Calculated properties

[r²SCAN] amorphous InGaZnO4 of low density (4.75 g/cm³), In atom (bonded to 5 O and 1 H; to 5 O without the defect; 2.03 Å from the defect) at interstitial H (charge -1; as H on metal; nearest metals Ga at 1.7 Å, In at 2.0 Å, In at 2.4 Å, In at 3.2 Å and Ga at 3.4 Å) (remark: not checked against measurements; a learned potential made the glass; usually not the lowest form at this charge; without the cell's charged background, about 0.2 eV higher per unit of positive charge; with the core hole its sign may differ): In 1s binding energy shift in the initial-state approximation, relative to the In mean in the pristine film = -0.30 eV, initial-state In 1s core-level binding energy shift relative to the same atom in the defect-free structure = -0.42 eV